Calculated properties

HSE06 on r2SCAN geometries predicts that a Ga atom (bonded to 4 O; 3.48 Å from the defect) at interstitial H (charge +1; as a hydroxyl; nearest metals Ga at 2.3 Å, Ga at 2.5 Å, Ga at 2.5 Å, Ga at 2.7 Å and Zn at 2.8 Å) in amorphous Ga-Zn oxide (Ga:Zn = 2:1) (remark: such values missed their lab check; a learned potential made the glass; includes a lasting rearrangement of the glass) has a quadrupole coupling C_Q of ⁷¹Ga of -11.5 MHz.
HSE06 on r2SCAN geometries predicts that a Ga atom (bonded to 5 O at 1.87 to 2.11 Å) in amorphous In-Ga-O with In:Ga = 1:5 (defect-free, quenched sample 5) (remark: such values missed their lab check; a learned potential made the glass; the sign means little, as η is near 1) has a quadrupole coupling C_Q of ⁷¹Ga of 14.5 MHz.
DFT-r2SCAN predicts that a Ga atom (bonded to 4 O; to 5 O without the defect; 2.04 Å from the defect) at an O vacancy holding two H (charge +2; as one H on metal and a hydroxyl; the missing O was bonded to 3 Ga; nearest metals Ga at 1.9 Å, Ga at 2.0 Å, Ga at 2.1 Å, Zn at 3.0 Å and Ga at 3.1 Å) in amorphous Ga-Zn-O with Ga:Zn = 5:1 (remark: such values missed their lab check; a learned potential made the glass) has a quadrupole coupling C_Q of ⁷¹Ga of -21.6 MHz and a field-gradient asymmetry η of 0.54.